[RPBE//rev-vdW-DF2] SiH2I2* ⟶ SiH2I* + I* at the Si-terminated (011) facet of PtSi (lattice constants b < a < c) (remark: the reactant is unbound in this method, so this means little): barrier height from the adsorbed reactant to the transition state = 0.14 eV
[rev-vdW-DF2] H2* dissociation to 2 H* on Rh(111) pre-covered with 13.9 H atoms/nm², 1.01 nm² cell (remark: this method missed its lab check on clean surfaces' barriers; the saddle is mainly another motion than the bond's breaking): barrier height from the adsorbed reactant to the transition state = 0.00 eV, Ea,rev (from separately adsorbed products) = 0.75 eV, apparent activation barrier, referenced to the gas-phase reactant = -0.19 eV, change in apparent activation energy relative to the clean surface, both measured from the gas phase = 0.25 eV
[r²SCAN+rVV10//rev-vdW-DF2] reaction Rh(CH3CH(CH2)CH3)(CO)2* → Rh(CH3C(CH2)CH3)(CO)2* + H* on Al/Rh-terminated RhAl(110) (remark: the same calculation in rev-vdW-DF2 missed its lab check; the barrier may be too low, as DFT didn't follow the whole path): barrier height from the adsorbed reactant to the transition state = 0.23 eV
[rev-vdW-DF2] Ru(acac)3* → Ru(CH3C(O)CHC(CH2)O)(acac)2* + H* on Ru(0001), acac: acetylacetonate (remark: this method missed its lab check; an adsorbed state has a lower form, perhaps behind a barrier): barrier height from the adsorbed reactant to the transition state = 0.09 eV
[rev-vdW-DF2] the reaction AlH2(N(CH3)2)* → AlH2* + N(CH3)2* on Al-terminated θ-CuAl2(001) (remark: this method missed its lab check): barrier height from the adsorbed reactant to the transition state = 0.97 eV, apparent activation barrier, referenced to the gas-phase reactant = -1.31 eV
[rev-vdW-DF2] H elimination from cyclo[CH2CH2CH2CHCH]* to give cyclo[CH2CH2CHCHCH]* + H* on the Si-terminated (112) face of tetragonal MoSi2 (remark: this method missed its lab check): barrier height from the adsorbed reactant to the transition state = 0.85 eV, apparent activation barrier, referenced to the gas-phase reactant = -0.52 eV
[RPBE//rev-vdW-DF2] H loss from adsorbed Mo(NH)(CO)2 to give MoN(CO)2* and H* on β-Mo2N(001) with Mo/N termination: barrier height from the adsorbed reactant to the transition state = 1.01 eV
[rev-vdW-DF2] dissociation of adsorbed CCCC into 2 adsorbed C2 on the Si-terminated TaSi2(10-12) surface (remark: this method missed its lab check): barrier height from the adsorbed reactant to the transition state = 1.43 eV
[rev-vdW-DF2] reaction TiCp2* → Ti(cyclo[CCHCHCHCH])(Cp)* + H* on N/Ti-terminated TiN(100) (remark: this method missed its lab check): barrier height from the adsorbed reactant to the transition state = 0.71 eV
[optB88-vdW//rev-vdW-DF2] dissociation of adsorbed CHCCH into adsorbed CHCC and H on Mo(321) (remark: the same calculation in rev-vdW-DF2 missed its lab check): barrier height from the adsorbed reactant to the transition state = 0.67 eV
[RPBE//rev-vdW-DF2] COH(ads) → OH(ads) + C(ads) on Si-terminated CoSi2(111): barrier height from the adsorbed reactant to the transition state = 1.09 eV
[r²SCAN+rVV10//rev-vdW-DF2] the reaction SiHOC(CF3)(CHC(CF3)(O))* → hfac* + SiH* on Ir(211), hfac: hexafluoroacetylacetonate (remark: the same calculation in rev-vdW-DF2 missed its lab check): barrier height from the adsorbed reactant to the transition state = 0.78 eV
[RPBE//rev-vdW-DF2] reaction Ir(CH3NC(CH2)NCH3)* → Ir* + CH3NC(CH2)NCH3* on Si-terminated IrSi(011) (axes b < a < c): barrier height from the adsorbed reactant to the transition state = 1.08 eV
[RPBE//rev-vdW-DF2] cleavage of one H atom from adsorbed CH2CCHC(CH2)OH to form CH2CCHC(CH2)O* and H* on the Sc/Si termination of ScSi(010) (axes chosen so that c < a < b): barrier height from the adsorbed reactant to the transition state = 0.51 eV, apparent activation barrier, referenced to the gas-phase reactant = -1.19 eV
[RPBE//rev-vdW-DF2] reaction Ni(Cp)* → Ni* + (Cp)* on Al/Ni-terminated NiAl(110): barrier height from the adsorbed reactant to the transition state = 2.07 eV
[optB88-vdW//rev-vdW-DF2] decomposition of chemisorbed or physisorbed C2H4 to surface-bound CH2CH and H on Co/Si-terminated CoSi(100) (remark: the same calculation in rev-vdW-DF2 missed its lab check): barrier height from the adsorbed reactant to the transition state = 1.11 eV, apparent activation barrier, referenced to the gas-phase reactant = -0.16 eV
[RPBE//rev-vdW-DF2] decomposition of chemisorbed or physisorbed CH3CCHC(CH3)O to surface-bound CH3CCHCCH3 and O on Al/Ir-terminated IrAl(110): barrier height from the adsorbed reactant to the transition state = 0.62 eV
[rev-vdW-DF2] reaction TiCpCl3* → Ti(cyclo[CCHCHCHCH])Cl3* + H* on Si-terminated C49-TiSi2(021) (axes a < c < b) (remark: this method missed its lab check; further bonds break past the saddle): barrier height from the adsorbed reactant to the transition state = 0.85 eV, apparent activation barrier, referenced to the gas-phase reactant = 0.36 eV
[optB88-vdW//rev-vdW-DF2] the reaction CH3CCCCH2* → CH2CCCCH2* + H* on Ru/Si-terminated CsCl-type RuSi(110) (remark: the same calculation in rev-vdW-DF2 missed its lab check): barrier height from the adsorbed reactant to the transition state = 0.89 eV
[optB88-vdW//rev-vdW-DF2] decomposition of chemisorbed or physisorbed CH2C(NH)NH2 to surface-bound CH2C(N)NH2 and H on Ni/Si-terminated NiSi(111) (remark: the same calculation in rev-vdW-DF2 missed its lab check): barrier height from the adsorbed reactant to the transition state = 1.11 eV
[r²SCAN+rVV10//rev-vdW-DF2] SiH3SiH2SiH2 dissociation into SiH3SiH2 and SiH2 on the Si-terminated (011) surface of MnP-type RhSi (lattice axes b < a < c) (remark: the same calculation in rev-vdW-DF2 missed its lab check; the saddle has no imaginary mode on a rigid slab): barrier height from the adsorbed reactant to the transition state = 0.72 eV
[optB88-vdW//rev-vdW-DF2] rearrangement of adsorbed Ta(NH3)Br2 to adsorbed Ta(HBr)(NH2)Br on the N-terminated (10-11) surface of ε-TaN (remark: the same calculation in rev-vdW-DF2 missed its lab check; a lower path, on which other bonds change too, may exist; the barrier may be too low, as DFT didn't follow the whole path): barrier height from the adsorbed reactant to the transition state = 2.07 eV
[optB88-vdW//rev-vdW-DF2] dissociation of adsorbed SiFN(CH3)2 into adsorbed N(CH3)2 and SiF on the Si-terminated Mo3Si(110) surface (remark: the same calculation in rev-vdW-DF2 missed its lab check): barrier height from the adsorbed reactant to the transition state = 0.87 eV
[rev-vdW-DF2] dissociation of adsorbed COOH into adsorbed CO and OH on the Al-terminated Al3Ta(110) surface (remark: this method missed its lab check): barrier height from the adsorbed reactant to the transition state = 0.60 eV